DFT results

YTaPt2Sn2 [Pmn21]
functional: r²SCAN shifted to the HSE06 gap
index of refraction along a at a wavelength of 589 nm: 5.45
b-axis refractive index at 589 nm: 5.75
n (E ∥ c, λ = 589 nm): 5.83

andalusite (Al₂SiO₅)
functional: r²SCAN shifted to the HSE06 gap
index of refraction along a at a wavelength of 589 nm: 1.62
b-axis refractive index at 589 nm: 1.61
n (E ∥ c, λ = 589 nm): 1.61
experiment: refractive index = 1.638 (andalusite, at 589 nm, mean over optical directions), refractive index = 1.639 (andalusite, at 589 nm, mean of principal indices)

C₁₀H₁₆CdN₆NiO₂ [C2/c, No. 15]
functional: r²SCAN+rVV10 shifted to the HSE06 gap
real part of the refractive index at 589 nm with the electric field 34° off the a axis: 1.60
b-axis refractive index at 589 nm: 1.63
589 nm refractive index for polarization 15° off the c-axis: 1.69

Ba₂CeBe₂As₄ [C2/m, No. 12]
functional: r²SCAN+rVV10 shifted to the HSE06 gap
589 nm refractive index for polarization 6° off the c-axis: 3.15
b-axis refractive index at 589 nm: 3.53
index of refraction at 589 nm approximately perpendicular to the bc-plane: 3.71

GdNpPO [Pmc2₁, No. 26]
functional: r²SCAN shifted to the HSE06 gap
index of refraction along a at a wavelength of 589 nm: 2.69
b-axis refractive index at 589 nm: 2.23
n (E ∥ c, λ = 589 nm): 2.70

Cs₂Mg₃GeAs₄ [C222, No. 21]
functional: r²SCAN+rVV10 shifted to the HSE06 gap
index of refraction along a at a wavelength of 589 nm: 3.05
b-axis refractive index at 589 nm: 2.76
n (E ∥ c, λ = 589 nm): 3.06

Ag₅F₇ [P1̄, No. 2]
functional: r²SCAN shifted to the HSE06 gap
n (λ = 589 nm, E at 34° to b): 0.80
refractive index at 589 nm approximately along c*: 1.20
real part of the refractive index at 589 nm with the electric field 43° off the a axis: 1.55

CuScW₂O₈ [P1̄, No. 2]
functional: r²SCAN shifted to the HSE06 gap
n (λ = 589 nm, E at 8° to b): 2.27
589 nm refractive index for polarization 34° off the c-axis: 2.63
real part of the refractive index at 589 nm with the electric field 54° off the a axis: 2.90

LiLa₃SiS₇ [P6₃, No. 173]
functional: r²SCAN shifted to the HSE06 gap
ordinary index no at 589 nm (E ⊥ c): 2.60
n (E ∥ c, λ = 589 nm): 2.59

C₆H₃N₃O₉ [P2₁, No. 4]
functional: r²SCAN+rVV10 shifted to the HSE06 gap
589 nm refractive index for polarization 5° off the c-axis: 1.69
b-axis refractive index at 589 nm: 2.12
index of refraction at 589 nm approximately perpendicular to the bc-plane: 2.25

Fr2OsF6 [P-3m1]
functional: r²SCAN shifted to the HSE06 gap
ordinary index no at 589 nm (E ⊥ c): 1.63
n (E ∥ c, λ = 589 nm): 1.61

C₁₇H₁₉Co [P2₁, No. 4]
functional: r²SCAN+rVV10 shifted to the HSE06 gap
real part of the refractive index at 589 nm with the electric field 15° off the a axis: 1.83
b-axis refractive index at 589 nm: 1.89
589 nm refractive index for polarization 27° off the c-axis: 1.97

PbCu₂F₆ [C2/m, No. 12]
functional: r²SCAN shifted to the HSE06 gap
real part of the refractive index at 589 nm with the electric field 25° off the a axis: 1.57
589 nm refractive index for polarization 29° off the c-axis: 1.62
b-axis refractive index at 589 nm: 1.64

Cu2MnSnSeS3 [Cm]
functional: r²SCAN shifted to the HSE06 gap
n (λ = 589 nm, E at 46° to b): 2.98
real part of the refractive index at 589 nm with the electric field 44° off the a axis: 3.02
589 nm refractive index for polarization 32° off the c-axis: 3.34

BaAgCrTe3 [P21/m]
functional: r²SCAN+rVV10 shifted to the HSE06 gap
b-axis refractive index at 589 nm: 3.11
589 nm refractive index for polarization 14° off the c-axis: 3.23
real part of the refractive index at 589 nm with the electric field 31° off the a axis: 3.70

Tl₂NiI₂Cl₂ [Fmmm, No. 69]
functional: r²SCAN+U+rVV10 shifted to the HSE06 gap
index of refraction along a at a wavelength of 589 nm: 2.22
b-axis refractive index at 589 nm: 2.65
n (E ∥ c, λ = 589 nm): 2.40

C₁₇H₁₅N₅O₂ [P1, No. 1]
functional: r²SCAN+rVV10 shifted to the HSE06 gap
real part of the refractive index at 589 nm with the electric field 50° off the a axis: 1.68
real part of the refractive index at 589 nm with the electric field 41° off the a axis: 2.00
n (λ = 589 nm, E at 38° to b): 2.22

BiSc₂SbO₈ [Cmmm, No. 65]
functional: r²SCAN shifted to the HSE06 gap
index of refraction along a at a wavelength of 589 nm: 2.23
b-axis refractive index at 589 nm: 2.07
n (E ∥ c, λ = 589 nm): 2.20

AgTcF5 [C2/c]
functional: r²SCAN shifted to the HSE06 gap
589 nm refractive index for polarization 7° off the c-axis: 1.66
b-axis refractive index at 589 nm: 1.76
index of refraction at 589 nm approximately perpendicular to the bc-plane: 1.79

Rb2Ge2S5 [C2/c]
functional: r²SCAN+rVV10 shifted to the HSE06 gap
589 nm refractive index for polarization 28° off the c-axis: 2.13
b-axis refractive index at 589 nm: 2.14
real part of the refractive index at 589 nm with the electric field 45° off the a axis: 2.15

Ni2MnTi3(PO4)6 [R3]
functional: r²SCAN+U shifted to the HSE06 gap
ordinary index no at 589 nm (E ⊥ c): 1.93
n (E ∥ c, λ = 589 nm): 1.94

Cs₂ZrI₂Br₄ [I4/mmm, No. 139]
functional: r²SCAN+rVV10 shifted to the HSE06 gap
ordinary index no at 589 nm (E ⊥ c): 2.05
n (E ∥ c, λ = 589 nm): 2.15

Sr2OIBr [C2/m]
functional: r²SCAN+rVV10 shifted to the HSE06 gap
b-axis refractive index at 589 nm: 1.82
real part of the refractive index at 589 nm with the electric field 35° off the a axis: 1.83
589 nm refractive index for polarization 27° off the c-axis: 1.84

RbBiGeS4 [P21/c]
functional: r²SCAN shifted to the HSE06 gap + spin-orbit coupling
refractive index at 589 nm approximately along c*: 2.71
b-axis refractive index at 589 nm: 2.95
real part of the refractive index at 589 nm with the electric field 9° off the a axis: 2.98